Calculated properties

Si3Ge (P-4m2) with In on 3.12% of the Ge sites (3.8×10²⁰ cm⁻³), ordered alloy, periodic array of neutral dopants, at the undoped r2SCAN lattice, no spin-orbit coupling | TASK on r2SCAN geometries (remark: the same calculation in HSE06 missed its lab check) | m*_opt along c (rigid-band model of the undoped host at the same hole density) 0.293 m0 | optical effective mass perpendicular to the c axis of the undoped host in the rigid-band approximation at the same hole concentration 0.296 m0
2H-MoSe2 (P63/mmc) with P on 2.08% of the Se sites (6.7×10²⁰ cm⁻³), bulk layered crystal, periodic array of neutral dopants, at the undoped r2SCAN+rVV10 lattice, no spin-orbit coupling | HSE06 on r2SCAN+rVV10 geometries (remark: this method missed its lab check) | m*_opt along c (rigid-band model of the undoped host at the same hole density) 1.23 m0 | optical effective mass perpendicular to the c axis of the undoped host in the rigid-band approximation at the same hole concentration 0.806 m0
wurtzite CdS (P63mc) with an In-for-Cd substitution level of 1.39%, 2.8×10²⁰ per cm³, non-SOC calculation, ordered array of charge-neutral dopants, undoped r2SCAN+rVV10 cell parameters | TASK on r2SCAN geometries (remark: the same calculation in HSE06 missed its lab check) | cc component of the optical mass tensor for undoped host bands rigidly filled to the same electron density 0.306 m0 | Drude effective mass transverse to the c axis of the dopant-free host with the same number of electrons in rigid bands 0.346 m0
InGaZnO4 (space group R3m) doped with 1.4×10²¹ cm⁻³ Br on 2.78% of the O sites, Ga and Zn each in their own layers, supercell of neutral dopants, m dopant site with 1 Ga and 3 Zn nearest neighbors, lattice constants from undoped r2SCAN, SOC not included | r2SCAN (remark: the same calculation in HSE06 missed its lab check) | cc component of the optical mass tensor for undoped host bands rigidly filled to the same electron density 0.519 m0 | Drude effective mass transverse to the c axis of the dopant-free host with the same number of electrons in rigid bands 0.444 m0
Zn2SnO4 (P4122) with 12.5% of the Zn sites occupied by In (3.1×10²¹ cm⁻³), dopants: neutral and periodic, site neighbors: 4 O, lattice: undoped r2SCAN, site symmetry: 2, SOC: off | TASK on r2SCAN geometries (remark: the same calculation in HSE06 missed its lab check; another form is close in energy, and other methods may prefer it) | cc component of the optical mass tensor for undoped host bands rigidly filled to the same electron density 0.599 m0 | Drude effective mass transverse to the c axis of the dopant-free host with the same number of electrons in rigid bands 0.630 m0